Calculated properties

Bi1 Mg6 Sn5 (C2/m), neutral Sn$_{\mathrm{i}}$, 24-atom host supercell, chemical potentials taken from the elemental phases by r2SCAN+rVV10 (remark: doubtful: it includes the strain energy of another functional's geometry) → formation energy 1.4 eV
O6 Sc2 Ti1 V1 (R3), neutral Vac$_{\mathrm{V}}$, 40-atom host supercell, chemical potentials taken from the elemental phases by DFT (PBEsol) (remark: not the ground state) → formation energy 1.2 eV
ordered Si$_{0.5}$Ge$_{0.5}$ (P3m1), neutral Ge$_{\mathrm{Si}}$, 36-atom supercell, Si-rich conditions by r2SCAN meta-GGA → formation energy 0.0 eV
Bi1 Hf2 Pt9 (P4/mmm), neutral V$_{\mathrm{Hf}}$, 24-atom host supercell, chemical potentials taken from the elemental phases by SevenNet-l3i5 (machine-learned potential) → formation energy 5.2 eV
Ag1 P1 Rb2 S4 (P$\bar{1}$), neutral V$_{\mathrm{Rb}}$ (7-fold site), 32-atom host supercell, chemical potentials taken from the elemental phases by HSE06 hybrid DFT (remark: doubtful: it includes the strain energy of another functional's geometry) → formation energy 3.7 eV
O1 Sc3 Zr1 (Cm), neutral V$_{\mathrm{Zr}}$ (12-fold site), 30-atom host supercell, chemical potentials taken from the elemental phases by r2SCAN+SOC (remark: doubtful: it includes the strain energy of another functional's geometry) → formation energy 2.2 eV
ordered Cd$_{0.125}$Hg$_{0.875}$S$_{0.375}$Te$_{0.625}$ (P1), neutral V$_{\mathrm{S}}$ (site 2 of 3), 32-atom host supercell, chemical potentials taken from the elemental phases by PET-MAD-S 1.6 (machine-learned potential) → formation energy 1.1 eV
ordered CdSe$_{0.5}$Te$_{0.5}$ (Cm), neutral V$_{\mathrm{Te}}$ (site 2 of 2), 32-atom host supercell, chemical potentials taken from the elemental phases by PET-MAD-S 1.6 (machine-learned potential) → formation energy 2.6 eV
NbMo5Pt2 (P-4m2), neutral Nb vacancy, 32-atom cell, from the pure elements by r2SCAN+SOC (remark: doubtful: it includes the strain energy of another functional's geometry) → formation energy 2.9 eV
TiVSi4 (C2/m), neutral V vacancy, 36-atom cell, from the pure elements by r2SCAN+D3(BJ) → formation energy 1.7 eV
B1 Ga2 Mg3 Ru3 (P$\bar{6}$2m), neutral B$_{\mathrm{Ru}}$, 27-atom host supercell, chemical potentials taken from the elemental phases by optB88-vdW (remark: doubtful: it includes the strain energy of another functional's geometry) → formation energy 1.4 eV
Au1 Zn4 Zr1 (P6/mmm), neutral Zn$_{\mathrm{Zr}}$, 36-atom host supercell, chemical potentials taken from the elemental phases by vdW-DF2 (remark: doubtful: it includes the strain energy of another functional's geometry) → formation energy 1.5 eV
Mg4Au2Zn (R-3m), neutral Au vacancy, 28-atom cell, from the pure elements by r2SCAN meta-GGA → formation energy 2.1 eV
ordered AlP$_{0.125}$As$_{0.625}$Sb$_{0.25}$ (Cm), neutral V$_{\mathrm{Al}}$ (site 5 of 8), 32-atom host supercell, chemical potentials taken from the elemental phases by r2SCAN meta-GGA (remark: doubtful) → formation energy 3.1 eV
In3AlSb4 (Amm2), neutral Sb vacancy (next to 2 Al and 2 In), 32-atom cell, from the pure elements by DFT (PBEsol) → formation energy 2.7 eV
TiTe (P4/nmm), neutral Ti interstitial, 32-atom cell, Te-rich by DFT-LDA (remark: doubtful: it includes the strain energy of another functional's geometry) → formation energy 3.1 eV
Al3 Co1 Cu2 Sc2 Zr1 (Amm2), neutral Cu$_{\mathrm{Sc}}$, 36-atom host supercell, chemical potentials taken from the elemental phases by r2SCAN+rVV10 (remark: doubtful: it includes the strain energy of another functional's geometry) → formation energy 2.1 eV
ordered Ga$_{0.375}$Al$_{0.625}$P$_{0.25}$As$_{0.75}$ (R3m), neutral V$_{\mathrm{As}}$ (site 3 of 6), 48-atom host supercell, chemical potentials taken from the elemental phases by r2SCAN meta-GGA → formation energy 3.9 eV
Sc5InAl2 (I4/mcm), neutral In-on-Sc antisite (12-fold site), 32-atom cell, from the pure elements by WC (remark: doubtful: it includes the strain energy of another functional's geometry) → formation energy 0.3 eV
PtRh2S4 (I41/amd), neutral Pt-on-Rh antisite, 28-atom cell, from the pure elements by r2SCAN meta-GGA → formation energy 0.4 eV
C1 Sc1 Se1 Y1 (P6$_{3}$mc), neutral Y$_{\mathrm{i}}$, 32-atom host supercell, chemical potentials taken from the elemental phases by PET-OMat-S (machine-learned potential) → formation energy 5.0 eV
D019 WIr$_{3}$, neutral V$_{\mathrm{Ir}}$, 24-atom supercell, Ir-rich conditions by PET-MAD-S 1.6 (machine-learned potential) → formation energy 2.6 eV
Al1 N6 W5 (P3m1), neutral V$_{\mathrm{Al}}$, 48-atom host supercell, chemical potentials taken from the elemental phases by HSE06 hybrid DFT (remark: doubtful: it includes the strain energy of another functional's geometry) → formation energy 4.8 eV
Cu4 In1 Pd7 (P$\bar{1}$), neutral Pd$_{\mathrm{Cu}}$ (next to 3 Cu and 9 Pd), 24-atom host supercell, chemical potentials taken from the elemental phases by r2SCAN meta-GGA → formation energy 0.0 eV
ordered Mg$_{0.25}$Cd$_{0.5}$Hg$_{0.25}$Te (P3m1), neutral V$_{\mathrm{Te}}$ (next to 1 Hg and 3 Mg), 32-atom host supercell, chemical potentials taken from the elemental phases by HSE06 hybrid DFT (remark: doubtful: it includes the strain energy of another functional's geometry) → formation energy 2.5 eV
Cu1 Rh1 V6 (Pm$\bar{3}$), neutral antisite vanadium on the copper sublattice, 32-atom host supercell, chemical potentials taken from the elemental phases by PET-OMat-S (machine-learned potential) → formation energy -0.7 eV
Fe8 Ga1 Hf3 (Cm), neutral V$_{\mathrm{Fe}}$ (site 2 of 4), 36-atom host supercell, chemical potentials taken from the elemental phases by MS1 (remark: doubtful: it includes the strain energy of another functional's geometry) → formation energy 3.1 eV
Br1 H1 Na2 O1 (P2$_{1}$/m), neutral Li$_{\mathrm{i}}$, 30-atom host supercell, chemical potentials taken from the elemental phases by PET-OMat-S+D3(BJ) (machine-learned potential) → formation energy 0.0 eV
As1 Be1 H1 Sr1 (P4/nmm), neutral O$_{\mathrm{i}}$, 32-atom host supercell, chemical potentials taken from the elemental phases by r2SCAN+rVV10 (remark: doubtful: it includes the strain energy of another functional's geometry) → formation energy -3.7 eV
Nb1 S6 Se2 W3 (P3m1), neutral V$_{\mathrm{W}}$ (site 3 of 3), 48-atom host supercell, chemical potentials taken from the elemental phases by DFT-LDA (remark: doubtful: it includes the strain energy of another functional's geometry) → formation energy 5.6 eV
La4 Po1 Te3 (Pm$\bar{3}$m), neutral V$_{\mathrm{La}}$ (next to 2 Po and 4 Te), 32-atom host supercell, chemical potentials taken from the elemental phases by DFT-LDA (remark: doubtful) → formation energy 1.6 eV
Pd1 S1 Sn1 (Pca2$_{1}$), neutral S$_{\mathrm{Pd}}$, 24-atom host supercell, chemical potentials taken from the elemental phases by vdW-DF-cx (remark: doubtful: it includes the strain energy of another functional's geometry) → formation energy 0.9 eV